First-principles data

## Al2SiS (space group I-42d)
r2SCAN shifted to the HSE06 gap results
refractive index n (λ → ∞): 2.92
high-frequency dielectric constant: 8.50
real part of the complex refractive index at 589 nm: 3.32
long-wavelength birefringence: 0.071
optical anisotropy Δn (589 nm): 0.111
E_onset (direct absorption, α = 1/μm): 2.32 eV

## Ca2(CN2)I2 (space group C2/m)
r2SCAN+rVV10 shifted to the HSE06 gap results
E_onset (direct absorption, α = 1/μm): 5.10 eV
calculated optical absorption onset relative to E_g: 0.16 eV
E_onset (direct absorption, α = 10/μm): 5.65 eV
absorption coefficient at 589 nm from direct transitions: 0.00 per μm
ideal PCE at 0.5 μm absorber thickness (direct transitions only): 0.0 %